Calculated properties

We ran SCAN on A15 Nb3Ga (on the lattice of Nb3Sb) and found that its density of states within about 0.2 eV of the Fermi level is 1.485 states/eV per atom.